Computed values

[MS-PBEl] Cr1 Mo3 Ta1 Zr1 [R3m] (remark: doubtful: the average over energy may be far from the value at the Fermi level itself, and can even change the other way): average DOS within approximately ±0.2 eV of the Fermi level = 0.610 states/eV per atom
[PBEsol] ZrO2 [P42/nmc], at 10 GPa: G_Hill = 102.5 GPa, Young's modulus (Voigt–Reuss–Hill average) = 269.4 GPa, elastic modulus C11 = 432.4 GPa, elastic modulus C12 = 264.6 GPa, elastic modulus C13 = 101.0 GPa [experimental value: ZrO2 (monoclinic, P21/c) at ambient pressure: shear modulus = 96.5 GPa; ZrO2 (tetragonal, P42/nmc) at ambient pressure: Young's modulus = 210 GPa (ceramic, approximate value, Y2O3-stabilised)]